- Al2HfTe5 [C2/m]: r2SCAN+rVV10 average volume per atom 32.6 Å3/atom
- BaSr5TiRu3SbO18 [No. 146]: r²SCAN largest atomic magnetic moment 1.45 Bohr magnetons, Js 0.00 T, ferromagnetic stabilization energy relative to the lowest competing magnetic order -44 meV per magnetic atom
- ZnNiSb2S5 [Cm]: r2SCAN+rVV10 net spin moment 0.00 μB/atom
- Li2AgF6 [P42/mnm]: r²SCAN E_form -1.98 eV per atom
- Zr3VO [No. 221]: r2SCAN+Gutzwiller quasiparticle mass renormalisation m*/m_DFT within the Gutzwiller approximation (GA) 1.09, γ per f.u. (Gutzwiller) 8.5 mJ/(mol K²), r.m.s. on-site magnetic moment per Cartesian component at the largest-moment site (Gutzwiller method) 1.78 Bohr magnetons
- WSe5 [No. 1]: r2SCAN+rVV10 E_form -0.28 eV per atom
- Ca3TiO5 [No. 62]: PET-MAD, harmonic, on a structure that the potential relaxed and DFT didn't lowest Γ-point optical phonon frequency from a machine-learned potential (negative if imaginary) 56 cm-1, highest Γ-point phonon frequency without LO-TO splitting (machine-learning potential) 829 cm-1, lowest phonon frequency at cell-doubling wavevectors from a machine-learning potential (negative if imaginary) 49 cm-1, imaginary soft-mode frequency from an ML potential (most negative value, 0 if none) 0 cm-1, highest phonon wavenumber calculated with a machine-learning force field 840 cm-1, mean phonon frequency ⟨ω⟩ (MLIP) 330 cm-1
- Cu2NbO4F [No. 129]: r²SCAN E_form -1.79 eV per atom